Simulation summary

1. Cl-passivated Si(001)-2×1, band of the antisymmetric deformation of GeH3 bonded to Ge (2 modes per cell) at the reacting site after the step GeH4(g) + Cl* → GeH3* + HCl(g) (at a surface Ge atom next to Si), simulation cell of 2.4 nm²: PBEsol (remark: not checked against measurements; the product may have lower forms; rough, from few k-points) IIR per cell (in-plane, x + y) 130 km/mol
2. Ge(100)-(2×1) with coadsorbed OH and H (one pair per dimer, all OH along one edge of the dimer row), band of the bend of OH bonded to Ge (3 modes per cell) at the reacting site before the step O-H* + MoO2Cl2 → O-MoO2Cl* + HCl, simulation cell of 1.3 nm²: PBEsol (remark: not checked against measurements; rough, from few k-points) IIR per cell (in-plane, x + y) 700 km/mol
3. amorphous SiO2 with 4.1 OH/nm², band of the rock of CH3 bonded to Si (mixed with the antisymmetric Si-C stretch of CH3 bonded to Si; the 3rd highest in wavenumber of 3 such; one mode per cell) at the reacting site after the step O-H* + SiMe3Cl → O-SiMe2Cl* + CH4, simulation cell of 1.5 nm²: rev-vdW-DF2 (remark: not checked against measurements; one small patch, and a learned potential made the glass; the product may have lower forms) IR intensity per cell with the field normal to the surface 0.0 km/mol
4. β-Si3N4(0001) with 6.0 NH2 and 6.0 NH per nm², band of the antisymmetric deformation of CH3 bonded to Si (2 modes per cell) at the reacting site after the step N-H* + SiMe2(NMe2)2 → N-SiMe(NMe2)2* + CH4, 1.5 nm² cell: rev-vdW-DF2 (remark: not checked against measurements; the product may have lower forms) IR intensity per cell with the field normal to the surface 1.6 km/mol
5. hydroxylated monoclinic HfO2(-111), with 2.3 terminal OH and 2.3 bridging OH per nm², band of the bend of OH bonded to two Hf (the higher in wavenumber of 2 such; one mode per cell) at the reacting site after the step O-H* + O-HfCl3* → (O)2HfCl2* + HCl (earlier: HfCl4 binds at O-H and loses Cl as HCl), 1.3 nm² cell: r2SCAN+rVV10 (remark: not checked against measurements; the product may have lower forms) IR intensity per cell with the field normal to the surface 1.2 km/mol
6. surface-hydroxylated α-Al2O3(0001) with bridge-bonded OH at an areal density of 15.3 nm⁻², band of the C-C stretch of CH bonded to two C and Hf (mixed with the C-C stretch of CH bonded to two C; bend of CH bonded to two C and Hf; the 3rd highest in wavenumber of 4 such; one mode per cell) at the reacting site after the step O-H* + Hf(MeCp)2Me(OMe) → O-Hf(MeCp)2(OMe)* + CH4, simulation cell of 1.4 nm²: PBEsol (remark: not checked against measurements; the product may have lower forms) IR intensity per cell with the field normal to the surface 1.5 km/mol
7. Si0.5Ge0.5(100), with OH on each dimer's Si and H on its Ge, on alternate sides of the row, band of the Ge-H stretch of GeH bonded to two Ge and Si (mixed with the Ge-H stretch of GeH bonded to Ge and two Si; one mode per cell), simulation cell of 1.2 nm²: rev-vdW-DF2 (remark: not checked against measurements; one random arrangement of the alloy) IR intensity per cell with the field normal to the surface 63 km/mol
8. bare Co(0001) surface, band of the antisymmetric C-H stretch of CH3 bonded to C (2 modes per cell) at the reacting site after the step EtSH → SEt* + H* (EtSH dissociates at a bond to H), simulation cell of 0.8 nm²: PBEsol (remark: not checked against measurements; the product may have lower forms) IR intensity per cell with the field normal to the surface 4.0 km/mol